* Li4PtO4 (space group I4/m): r²SCAN (remark: doubtful: the cell is unstable against strain in DFT) elastic constant C<sub>11</sub> 33.17 GPa, elastic constant C<sub>12</sub> 45.71 GPa, elastic constant C<sub>13</sub> 68.02 GPa, elastic constant C<sub>33</sub> 141.7 GPa, elastic constant C<sub>44</sub> 34.89 GPa
* Na<sub>2</sub>InGaTe<sub>4</sub> (space group I-42m, No. 121): PET-OMAD-S (machine-learned potential) elastic constant C<sub>11</sub> 28.71 GPa, elastic constant C<sub>12</sub> 25.71 GPa, elastic constant C<sub>13</sub> 18.23 GPa, elastic constant C<sub>33</sub> 41.17 GPa, elastic constant C<sub>44</sub> -0.32 GPa
* Mn<sub>2</sub>Pd<sub>5</sub>Co (space group P3m1, No. 156): SevenNet-l3i5 (machine-learned potential) elastic constant C<sub>11</sub> 73.45 GPa, elastic constant C<sub>12</sub> 78.75 GPa, elastic constant C<sub>13</sub> 77.42 GPa, elastic constant C<sub>33</sub> 148.8 GPa, elastic constant C<sub>44</sub> 29.34 GPa
* AgAu<sub>2</sub>CoIn<sub>2</sub> (space group P3m1, No. 156): MACE-MPA-0 (machine-learned potential) elastic constant C<sub>11</sub> 142.3 GPa, elastic constant C<sub>12</sub> 102.0 GPa, elastic constant C<sub>13</sub> 72.29 GPa, elastic constant C<sub>33</sub> 157.3 GPa, elastic constant C<sub>44</sub> 12.05 GPa
* V6CoSi7 (space group P4/mmm): PET-OMat-S (machine-learned potential) (remark: doubtful: the cell is unstable against strain in DFT) elastic constant C<sub>11</sub> 265.9 GPa, elastic constant C<sub>12</sub> 93.39 GPa, elastic constant C<sub>13</sub> 153.7 GPa, elastic constant C<sub>33</sub> 259.4 GPa, elastic constant C<sub>44</sub> 65.15 GPa
* Sc3Ni2Cd (space group P4/mmm): HSEsol (remark: doubtful) elastic constant C<sub>11</sub> 199.8 GPa, elastic constant C<sub>12</sub> 50.45 GPa
* Ir<sub>3</sub>RhPt<sub>2</sub> (space group P3m1, No. 156): MACE-MPA-0 (machine-learned potential) elastic constant C<sub>11</sub> 514.5 GPa, elastic constant C<sub>12</sub> 228.8 GPa, elastic constant C<sub>13</sub> 185.7 GPa, elastic constant C<sub>33</sub> 388.1 GPa, elastic constant C<sub>44</sub> -11.15 GPa
* Fe<sub>7</sub>Al (space group Fm-3m, No. 225): PET-OMat-S (machine-learned potential) elastic constant C<sub>11</sub> 85.58 GPa, elastic constant C<sub>12</sub> 136.3 GPa, elastic constant C<sub>44</sub> 75.82 GPa
* CsMg<sub>4</sub>N<sub>2</sub>As (space group P4/mmm, No. 123): GGA-PBEsol elastic constant C<sub>11</sub> 125.4 GPa, elastic constant C<sub>12</sub> 23.65 GPa, elastic constant C<sub>13</sub> 6.39 GPa, elastic constant C<sub>33</sub> 60.51 GPa, elastic constant C<sub>44</sub> -0.14 GPa
* PdNiGe<sub>2</sub> (space group P4mm, No. 99): SevenNet-l3i5 (machine-learned potential) elastic constant C<sub>11</sub> 117.2 GPa, elastic constant C<sub>12</sub> 132.0 GPa, elastic constant C<sub>13</sub> 129.2 GPa, elastic constant C<sub>33</sub> 229.9 GPa, elastic constant C<sub>44</sub> 28.47 GPa
* Ba2La2O5 (space group P4/mmm): HSE (remark: doubtful: the cell is unstable against strain in DFT) elastic constant C<sub>11</sub> 103.7 GPa, elastic constant C<sub>12</sub> 122.7 GPa, elastic constant C<sub>13</sub> 60.27 GPa, elastic constant C<sub>33</sub> 89.66 GPa, elastic constant C<sub>44</sub> 19.24 GPa
* NiAgAl<sub>2</sub> (space group Fm-3m, No. 225): EAM (force field) elastic constant C<sub>11</sub> 32.23 GPa, elastic constant C<sub>12</sub> 80.49 GPa, elastic constant C<sub>44</sub> 25.44 GPa
* La (space group Im-3m, No. 229), external pressure of 2 GPa: PET-OMat-S (machine-learned potential) elastic constant C<sub>11</sub> -29.77 GPa, elastic constant C<sub>12</sub> 46.32 GPa, elastic constant C<sub>44</sub> 12.25 GPa [measured: La (bcc, Im-3m) at ambient pressure: C44 10 GPa (bcc phase, stabilised by temperature)]
* HfTi<sub>2</sub>C<sub>2</sub> (space group P6<sub>3</sub>/mmc, No. 194): MACE-MPA-0 (machine-learned potential) elastic constant C<sub>11</sub> 377.3 GPa, elastic constant C<sub>12</sub> 97.41 GPa, elastic constant C<sub>13</sub> 64.62 GPa, elastic constant C<sub>33</sub> 246.4 GPa, elastic constant C<sub>44</sub> -84.73 GPa
* VFe<sub>3</sub> (space group Pm-3m, No. 221): MACE-MPA-0 (machine-learned potential) elastic constant C<sub>11</sub> 86.54 GPa, elastic constant C<sub>12</sub> 103.8 GPa, elastic constant C<sub>44</sub> 106.9 GPa
* YBi (space group Pm-3m, No. 221): LDA (remark: doubtful: the cell is unstable against strain in DFT) elastic constant C<sub>11</sub> 53.19 GPa, elastic constant C<sub>12</sub> 73.29 GPa, elastic constant C<sub>44</sub> -28.33 GPa
* Fe (space group Fm-3m): GGA-PBEsol (remark: doubtful) elastic constant C<sub>11</sub> 454.3 GPa, elastic constant C<sub>12</sub> 222.8 GPa, highest spin magnetic moment among all atomic sites 0.414 Bohr magnetons, Poisson's ratio (Voigt–Reuss–Hill average) 0.240, longitudinal sound speed in the polycrystalline material 7.669 km/s [measured: Fe (Im-3m): Poisson's ratio 0.293 (293 K), longitudinal speed of sound 5900 m/s (typical value); Fe (fcc, Fm-3m): ordered moment 0.7 μB (for Fe, metastable fcc phase)]
* PdS (space group P6<sub>3</sub>/mmc, No. 194): GGA-PBEsol (remark: doubtful: the cell is unstable against strain in DFT) elastic constant C<sub>11</sub> 151.3 GPa, elastic constant C<sub>12</sub> 157.6 GPa, elastic constant C<sub>13</sub> 124.7 GPa, elastic constant C<sub>33</sub> 228.3 GPa, elastic constant C<sub>44</sub> 1.71 GPa, Hill shear modulus 7.54 GPa
* Co<sub>2</sub>PtPd (space group P4/mmm, No. 123): GGA-PBEsol elastic constant C<sub>11</sub> 439.0 GPa, elastic constant C<sub>12</sub> 102.2 GPa, elastic constant C<sub>13</sub> 171.5 GPa, elastic constant C<sub>33</sub> 320.4 GPa, elastic constant C<sub>44</sub> 143.2 GPa, Poisson's ratio (Voigt–Reuss–Hill average) 0.287
* CsCuBr<sub>3</sub> (space group I4/mmm, No. 139): r²SCAN elastic constant C<sub>11</sub> 35.21 GPa, elastic constant C<sub>12</sub> 10.36 GPa, elastic constant C<sub>13</sub> 7.56 GPa, elastic constant C<sub>33</sub> 28.10 GPa, elastic constant C<sub>44</sub> 10.48 GPa
* Ca<sub>2</sub>Co<sub>3</sub>Au (space group R-3m, No. 166): GGA-PBEsol elastic constant C<sub>11</sub> 173.3 GPa, elastic constant C<sub>12</sub> 85.60 GPa, elastic constant C<sub>13</sub> 63.75 GPa, elastic constant C<sub>33</sub> 167.6 GPa, elastic constant C<sub>44</sub> 47.89 GPa, Poisson's ratio (Voigt–Reuss–Hill average) 0.303
* LuKO2 (space group R-3m): SevenNet-l3i5 (machine-learned potential) (remark: doubtful: the cell is unstable against strain in DFT) elastic constant C<sub>11</sub> 172.7 GPa, elastic constant C<sub>12</sub> 53.05 GPa, elastic constant C<sub>13</sub> 22.28 GPa, elastic constant C<sub>33</sub> 245.7 GPa, elastic constant C<sub>44</sub> -24.89 GPa
* ZrPdAuPb (space group F-43m, No. 216): GGA-PBEsol (remark: doubtful: the cell is unstable against strain in DFT) elastic constant C<sub>11</sub> 120.6 GPa, elastic constant C<sub>12</sub> 136.7 GPa, elastic constant C<sub>44</sub> 45.22 GPa
* CsBr3 (space group R-3m): GGA-PBEsol elastic constant C<sub>11</sub> 8.06 GPa, elastic constant C<sub>12</sub> 7.42 GPa, elastic constant C<sub>13</sub> 5.72 GPa, elastic constant C<sub>33</sub> 9.54 GPa, elastic constant C<sub>44</sub> -0.21 GPa
* LiMgPtBi (space group F-43m, No. 216): MACE-MPA-0 (machine-learned potential) elastic constant C<sub>11</sub> 64.94 GPa, elastic constant C<sub>12</sub> 64.91 GPa, elastic constant C<sub>44</sub> 24.45 GPa
* Au3Sn (space group Fm-3m): PET-OMat-S (machine-learned potential) elastic constant C<sub>11</sub> 83.87 GPa, elastic constant C<sub>12</sub> 98.63 GPa, elastic constant C<sub>44</sub> 8.97 GPa
* rock-salt InAs, external pressure of 1 GPa: GFN1-xTB (tight binding) elastic constant C<sub>11</sub> 310.8 GPa, elastic constant C<sub>12</sub> -8.21 GPa, elastic constant C<sub>44</sub> -7.70 GPa
* TaCu<sub>3</sub> (space group Fm-3m, No. 225): EAM (force field) elastic constant C<sub>11</sub> 107.0 GPa, elastic constant C<sub>12</sub> 129.9 GPa, elastic constant C<sub>44</sub> 76.43 GPa
* TaW<sub>2</sub>Al<sub>5</sub> (space group P4/mmm, No. 123): GGA-PBEsol (remark: doubtful: the cell is unstable against strain in DFT) elastic constant C<sub>11</sub> 170.1 GPa, elastic constant C<sub>12</sub> 223.4 GPa, elastic constant C<sub>13</sub> 123.7 GPa, elastic constant C<sub>33</sub> 232.9 GPa, elastic constant C<sub>44</sub> 100.9 GPa
* Y<sub>2</sub>TaNbSn<sub>2</sub> (space group P-4m2, No. 115): PET-MAD-S 1.6 (machine-learned potential) (remark: doubtful: the cell is unstable against strain in DFT) elastic constant C<sub>11</sub> 99.19 GPa, elastic constant C<sub>12</sub> 99.31 GPa, elastic constant C<sub>13</sub> 44.48 GPa, elastic constant C<sub>33</sub> 150.8 GPa, elastic constant C<sub>44</sub> 43.47 GPa
* C (space group I4/mmm): HSE06+D3(BJ) (remark: doubtful: the cell is unstable against strain in DFT) elastic constant C<sub>11</sub> 122.9 GPa, elastic constant C<sub>12</sub> 457.8 GPa, elastic constant C<sub>13</sub> -20.53 GPa, elastic constant C<sub>33</sub> 85.89 GPa, elastic constant C<sub>44</sub> -7.13 GPa
* CrMnF<sub>6</sub> (space group R-3, No. 148): GGA-PBEsol (remark: doubtful: the cell is unstable against strain in DFT) elastic constant C<sub>11</sub> -7.34 GPa, elastic constant C<sub>12</sub> 60.92 GPa, elastic constant C<sub>13</sub> 29.45 GPa, elastic constant C<sub>33</sub> 108.8 GPa, elastic constant C<sub>44</sub> -83.42 GPa